SnSiO₄ [C222₁]
functional: PBE
mean atomic volume: 17.5 Å^3/atom